DFT-PBEsol predicts that Zr substituting for Ta in Sr2TiTaO6 in I4/m (1 in 4) (remark: doubtful) has a substitution energy of -1.50 eV. DFT-PBEsol predicts that the point defect Ni_Li in LiHg3 in P63/mmc (1 in 6) (remark: doubtful: it includes the strain energy of another functional's geometry) has a substitution energy of 1.80 eV. PBE+D3(BJ) predicts that vanadium replacing Zr in ZrMoS3Te in P3m1 (1 in 4) has a substitution energy of 0.87 eV. PET-OMat-S (machine-learned potential) predicts that the point defect As_Si in Ta2Si (ditantalum silicide) in I4/mcm (1 in 8) has a substitution energy of 1.00 eV. DFT (LDA) gives the point defect Sn_Si in C54-titanium disilicide (under +2.4% of biaxial strain in the (001) plane, 1 in 24) (remark: doubtful: it includes the strain energy of another functional's geometry) a substitution energy of 0.88 eV. PBE+D3(BJ) gives the point defect Re_Mo (site 3 of 3) in ordered W0.25Mo0.75S2 in Pmm2 (1 in 6) a substitution energy of 1.90 eV. DFT (LDA) gives the point defect Pt_Cu in MgCuAs in P4/nmm (1 in 8) (remark: doubtful: it includes the strain energy of another functional's geometry) a substitution energy of -0.55 eV. DFT-PBEsol predicts that the point defect Pb_In (next to 1 As and 3 Sb) in In2AlAsSb2 in P3m1 (under +2% of biaxial strain in the (0001) plane (on the ordered crystal's own axes), 1 in 8) (remark: doubtful) has a substitution energy of 0.88 eV. r2SCAN+rVV10 predicts that Cl substituting for Te (site 2 of 2) in Hf4TaS6Te4 in P-3m1 (1 in 16) (remark: doubtful: it includes the strain energy of another functional's geometry) has a substitution energy of -1.36 eV. SevenNet-l3i5 (machine-learned potential) gives the point defect Mg_Mn in MnPtNi6 in Fm-3m (1 in 4) a substitution energy of -0.47 eV. DFT-r2SCAN predicts that Bi substituting for Sn in SnSi2 in I-4m2 (1 in 10) has a substitution energy of 1.28 eV. LAK gives Bi substituting for Ge in simple cubic Ge in Pm-3m (1 in 32) (remark: doubtful: it includes the strain energy of another functional's geometry) a substitution energy of 0.85 eV.